* hexagonal-diamond germanium, Br at a substitutional site, on 1 of 48 sublattice sites: LDA (remark: doubtful: it includes the strain energy of another functional's geometry) substitution energy 1.78 eV
* B20 NiSi (P213), Cd substituting for Si, 1 in 16: PBEsol substitution energy 0.62 eV
* digallium pentatelluride (I4/m, #87), Ga-site Ni, on 1 of 8 sublattice sites: r2SCAN+rVV10 (remark: doubtful: it includes the strain energy of another functional's geometry) substitution energy 1.78 eV
* Cu2LiSi (Fm-3m, #225), Cu-site Fe, on 1 of 16 sublattice sites: PBEsol substitution energy 0.19 eV